DFT results

With r²SCAN+rVV10, we obtain for Be2HCl3 [Cmcm] a formation energy per atom of -1.26 eV atom⁻¹.
With DFT-PBE, we obtain for B2 TiOs a G of 133.4 GPa and a modulus of elasticity in tension of 339 GPa.
Calculations on Sr2CaP2 [P-3m1, #164] with LAK yield a computed E_gap of 2.11 eV.
Calculations on LuOI [Pnma] with r²SCAN+rVV10 yield a formation energy per atom of -2.69 eV atom⁻¹.
With DFT-r2SCAN, we obtain for Al3PSe3 [Pc] a formation energy per atom of -0.92 eV atom⁻¹.
With r²SCAN+U, we obtain for MnFeF5 [C2/m, #12] a net magnetization of 0.00 μ_B/atom.
With DFT-r2SCAN, we obtain for CsPaF6 [P-31c, #163] a formation energy per atom of -3.83 eV atom⁻¹.
Calculations on LuMg3 [Pm-3m, #221] with DFT-r2SCAN yield a computed E_gap of 0.00 eV.